r²SCAN+rVV10 predicts that the clean Au(100) surface after uptake of 5.9 H atoms/nm² (1.34 nm² slab cell) (remark: from a provisional projection) has an average back-bond ICOHP to Au before surface modification (bonds that stay intact, surface Au that receives 1 added H) of -0.71 eV and a back-bond strength as mean ICOHP after modification, intact Au–Au bonds of surface Au bonded to 1 added H of -0.65 eV.